We ran DFT-PBEsol on Th hopping along the coincidence-site interface of Ir(111) with Si-terminated cubic 3C-SiC(111) (coincidence-site match of 4:3 surface cells, θ = 30°, SiC strain 1.9%, 1.9%) (remark: the same calculation in r2SCAN missed its lab check; an idealized interface) and found that its migration barrier of the pair of substitutional Th and a vacancy on Ir sites (along [-101]) is 3.57 eV and its migration barrier of the pair of substitutional Th and a vacancy on Ir sites (along [1-21]) is 3.57 eV.